PBEsol predicts that W_6 cluster on hydroxylated α-Al2O3(0001) with 15.3 bridging OH groups per nm² (most stable structure located, not reacted with the substrate) (remark: the same calculation in r2SCAN+rVV10 missed its lab check; may include a change of the surface itself; rests on an intact structure that is metastable against reacting with the surface) has a ΔE for detaching one adatom to infinite separation on the surface of 5.50 eV.
r2SCAN+rVV10 gives W_3 on clean GaN(10-10) (most stable structure located, not reacted with the substrate) (remark: this method missed its lab check; rests on an intact structure that is metastable against reacting with the surface) a ΔE for detaching one adatom to infinite separation on the surface of 1.50 eV.
PBEsol gives Co4 adsorbed on CH3-terminated α-cristobalite SiO2(101) (4.9 Si-CH3/nm²) (most stable structure located, not reacted with the substrate) (remark: the same calculation in r2SCAN+rVV10 missed its lab check; an atom lies within the surface; rests on an intact structure that is metastable against reacting with the surface) a ΔE for detaching one adatom to infinite separation on the surface of 3.45 eV.
rev-vdW-DF2 gives a 6-atom Co cluster on monolayer MoSe2 (lowest form found, unreacted with the surface) (remark: the same calculation in r2SCAN+rVV10 missed its lab check; rests on an intact structure that is metastable against reacting with the surface; a cluster changed between flat and heaped in this method; the flat form isn't level) a ΔE for detaching one adatom to infinite separation on the surface of 1.36 eV, a fragmentation energy into adsorbed clusters of 4 and 2 atoms of 1.71 eV and a fragmentation energy into adsorbed clusters of 3 and 3 atoms of 2.35 eV.